Computed values

Q: What does PBEsol on r²SCAN+rVV10 geometries give for an isolated slab with 6 metal-atom layers built from bulk P21/c ZrO<sub>2</sub> in the (111) orientation (no adsorbates, 1 Si_Zr per 49 Å² supercell, dopants in the mid-film layers) (remark: not checked against measurements)?
A: The silicon doping energy ΔE for film + SiO2 (α-cristobalite) → doped film + ZrO<sub>2</sub> (monoclinic) is 2.014 eV per Si and the absolute value of the change in the vacuum potential jump on dopant incorporation is 0.37 eV.

Q: What does ωB97M-V/SMD//B3LYP-D4 give for the aqueous cleavage of the Si-Si bond of SiH(OSiH3)2-SiH3 (a cluster model of silicon's native oxide) by F⁻ with NH4⁺ (3 additional explicit water molecules, 1 M preassociated etchant, associative pathway) (remark: this method missed its lab check)?
A: The Gibbs free energy of the reactant complex relative to the separated reactants at 25 °C is 23.5 kJ mol⁻¹, the free energy of the Si–F bond-forming transition state TS1 relative to the isolated reactants at 25 °C is 36.9 kJ mol⁻¹, the G<sub>rel</sub> of the 1st intermediate (adduct, T = 25 °C, referenced to separated reactants) is 25.7 kJ mol⁻¹, the Gibbs free energy of TS2 (Si–Si bond cleavage) relative to the separated reactants at 25 °C is 55.5 kJ mol⁻¹, the relative Gibbs energy ΔG of INT2 (bond cleaved, incoming group bound to the central atom, 25 °C, separated reactants as zero) is 35.7 kJ mol⁻¹ and the ΔG‡ of TS3 (step with 2 H transfers) with respect to the separated reactants at 25 °C is 52.2 kJ mol⁻¹.

Task: estimate the HSE result for a vacant oxygen site near the boundary between the Al<sub>2</sub>O<sub>3</sub> overlayer and indium-terminated InAs(001) (1.1 Å into the amorphous Al2O3 from interface 2, the lower cation-terminated (001) face of InAs against Al2O3, at a site bonded to 2 Al + 1 In) (remark: one site in one model; one charge is only metastable; not converged with the cell's size; a lower structure may be missing; this method missed its lab check; includes rebonding).
Answer: trap energy E<sub>T</sub> − E<sub>v</sub> in InAs band-edge reference, vertical transition +1 → +2 -0.18 eV, ionic relaxation energy in charge state +2 after a vertical transition from charge state +1 1.36 eV and mass-weighted displacement ΔQ between charge states +2 and +1 16.8 amu^½ Å

Q: What does RPBE on r²SCAN+rVV10 geometries give for a shorted capacitor of polar (Pca21) HfO2 (111) between Ru(0001) electrodes (6 cation planes thick, hcp Ru strained to fit the film, abrupt single-domain model, polarization counted from cubic fluorite, with 1/2 O removed for each outermost cation at its top interface, polarized away from the top interface) (remark: not checked against measurements)?
A: The change in electron barrier height at the top interface relative to the stoichiometric interface is -0.17 eV.

Q: What does r²SCAN give for a Ga atom (bonded to 5 O; 3.46 Å from the defect) at interstitial H (charge +1; as a hydroxyl; nearest metals Ga at 2.4 Å, Ga at 2.6 Å, Ga at 2.8 Å, In at 3.1 Å and Zn at 3.1 Å) in amorphous In-Ga-Zn-O (In:Ga:Zn = 2:1:1) (remark: not checked against measurements; a learned potential made the glass; without the cell's charged background, about 0.2 eV higher per unit of positive charge; with the core hole its sign may differ)?
A: The initial-state Ga 1s core-level binding energy shift relative to the Ga average in the defect-free film is -0.34 eV and the ΔE<sub>B</sub>(Ga 1s, initial state) with respect to the same site in the defect-free cell is 0.12 eV.

Q: What does r²SCAN give for an In atom (bonded to 5 O; 2.66 Å from the defect) at interstitial H (charge +1; as a hydroxyl; nearest metals Ga at 2.4 Å, In at 2.6 Å, In at 2.6 Å, In at 2.7 Å and In at 2.9 Å) in amorphous In-Ga oxide (In:Ga = 1:1) (remark: such values missed their lab check, which had only other elements; a learned potential made the glass)?
A: The C_Q(¹¹⁵In) is -204 MHz and the EFG tensor asymmetry is 0.68.

Q: What does r²SCAN+rVV10 give for a 2-atom Re cluster on α-cristobalite SiO2(101) with 2.4 OSiMe3 and 2.4 OH per nm² (lowest flat-lying form) (remark: may include a change of the surface itself; an atom lies within the surface)?
A: The closest Re···Re contact within the cluster is 2.08 angstrom, the d<sub>min</sub> to surface O is 2.33 angstrom, the net Bader charge of the cluster is 0.17 e, the total Hirshfeld spin moment of the cluster is 1.8 μB and the cluster–substrate binding energy excluding the relaxation of the detached cluster (positive = bound) is 1.00 eV.

Task: estimate the RPBE on r²SCAN+rVV10 geometries result for a short-circuited metal-insulator-metal stack of Rh(110), monoclinic P21/c Hf<sub>0.5</sub>Zr<sub>0.5</sub>O<sub>2</sub>(001) and Rh(110) (8 cation planes thick, ordered alloy, clamped to the polar phase's lattice, twofold axis a along the polar phase's long axis, fcc Rh strained to fit the film, abrupt single-domain model) (remark: not checked against measurements).
Answer: magnitude of the out-of-plane electric field in the film 0.2 MV/cm

Task: estimate the r²SCAN result for a Ga atom (bonded to 4 O; 3.99 Å from the defect) at an O vacancy holding one H (charge -1; as H on metal; the missing O was bonded to 2 Ga and 1 Zn; nearest metals Ga at 1.6 Å, Ga at 1.6 Å, Zn at 2.3 Å, Ga at 2.9 Å and Ga at 3.1 Å) in amorphous GaZnO_x (Ga/Zn = 5/1) (remark: such values missed their lab check; a learned potential made the glass; metals trap two of the electrons).
Answer: C_Q(⁷¹Ga) -15.4 MHz and EFG tensor asymmetry 0.36

Q: What does optB86b-vdW on r²SCAN geometries give for the point defect Nb<sub>i</sub> in molybdenum phosphide (P-6m2, No. 187) (remark: not checked against measurements; it pushes an atom of Mo off its site)?
A: The heat of solution of Nb from bulk niobium is 6.54 eV.

Q: What does LAK ΔSCF on r²SCAN geometries give for a Ga atom (with a share of the trapped electrons; neighbours O at 1.84, 1.96 and 1.97 Å; nearest metal Zn at 2.44 Å; 1.64 Å from the defect) at an O vacancy holding one H (charge -1; as H on metal; the missing O was bonded to 2 Ga and 2 Zn; nearest metals Ga at 1.6 Å, Zn at 1.7 Å, Zn at 2.0 Å, Ga at 2.5 Å and Zn at 3.4 Å) in amorphous InGaZnO4 (cooled at 3 K/ps) (remark: not checked against measurements; a learned potential made the glass; it may ionize in a larger cell; metals trap two of the electrons, and in HSE06 such forms are almost never as stable as charge +1; without the cell's charged background, about 0.2 eV higher per unit of positive charge)?
A: The E<sub>B</sub>(Ga 2p) − ⟨E<sub>B</sub>(Ga 2p, defect-free film)⟩ is -0.76 eV.

Q: What does all-electron r²SCAN ΔSCF on r²SCAN+rVV10 geometries give for an F atom (bonded to C; one of 4 alike) of gaseous carbon tetrafluoride (CF4) (isolated gas-phase molecule)?
A: The F 1s XPS chemical shift referenced to the F atom bonded to H in the free HF molecule is 1.05 eV.